Simulation summary

r2SCAN predicts that Bi on Ge's site next to S on Ge's site in diamond-cubic Ge in Fd-3m (at the measured lattice, charge -1) (remark: such values missed their lab check; one k-point can split like atoms by about 0.3 eV) has an initial-state chemical shift of the germanium 2p binding energy for one atom 2.5 Å from the centre of the defect, referenced to the perfect lattice of -0.78 eV, an initial-state Ge 2p BE shift vs. the perfect crystal (avg. of 2 atoms, 2.7 Å from defect center) of 0.13 eV, an initial-state chemical shift of the germanium 2p binding energy for one atom 3.7 Å from the centre of the defect, referenced to the perfect lattice of -0.37 eV, an initial-state Ge 2p BE shift vs. the perfect crystal (avg. of 2 atoms, 3.9 Å from defect center) of -0.25 eV, an initial-state Ge 2p BE shift vs. the perfect crystal (avg. of 2 atoms, 4.0 Å from defect center) of -0.13 eV and an initial-state chemical shift of the germanium 2p binding energy for one atom 4.1 Å from the centre of the defect, referenced to the perfect lattice of -0.24 eV.